crystal & space group & case & functional & Ta site moment, m(Ta) [μ_B] & V$_{rel}$ [Å^3] & closest Ta-Si contact [Å] & closest Ta-Ti contact [Å] \\
\hline
Ti$_{5}$Si$_{3}$ & No. 193 & Ta atom occupying a Ti lattice site, lowest-energy inequivalent site & r²SCAN & 0.0 & -0.1 & 2.58 & 3.12 \\